Simulation summary

Zn2In3AlO8 in R-3m by SevenNet-l3i5+D3(BJ) (machine-learned potential) → bulk elastic modulus 157 GPa
hexagonal W₂GaC in P6₃/mmc, No. 194 by MS1 → V/N 13.1 Å3/atom
trigonal Cd₅MgS₃Se₃ in P3m1, No. 156 by PBEsol+D3(BJ) → directionally averaged hole effective mass (harmonic mean) 0.279 m_e
Cs4Ag2PAs in Amm2, -0.8% biaxial strain in the (100) plane by revPBE0 → theoretical min. direct gap 2.387 eV
rhombohedral Sc₃FeS₆ in R-3, No. 148 by HSE06 (remark: doubtful: the run may have ended in a false, metastable or unconverged electronic or spin state) → magnetization M 0.40 μB per atom
monoclinic PbMgAsO₄F in C2/c, No. 15 by PBEsol → electron effective mass 1.01 m_e
Co3Pd in P63/mmc, spins ferromagnetic by RPA@PBEsol (remark: doubtful: it includes the strain energy of another functional's geometry) → E_f -0.04 eV/atom
ScMnPb in P4/nmm by r²SCAN → density of electronic states g(E) within roughly 0.2 eV on either side of the Fermi level 0.438 states/eV per atom, spin polarization near EF -47.91 %, maximum local spin moment 4.144 μB
hexagonal TiCu₇ in P-6m2, No. 187 by r²SCAN → E_f 0.04 eV/atom
orthorhombic carbon dioxide in Pbcn, No. 60, P = 2 GPa by rVV10 → lowest q = 0 optical phonon frequency ν_opt (minus sign if imaginary) -33.76 cm⁻¹
PbCdZnSe3 in P3m1 by GLLB-SC → electron effective mass 0.23 m_e
rock-salt CdTe in Fm-3m, -0.75% biaxial strain in the (110) plane by MS-B86bl → density of electronic states g(E) within roughly 0.2 eV on either side of the Fermi level 0.456 states/eV per atom, Fermi-surface average of vF 5.624 10⁵ m/s, strain energy 0.909 meV atom⁻¹, average in-plane stress (σxx + σyy)/2 (tensile > 0) -0.585 GPa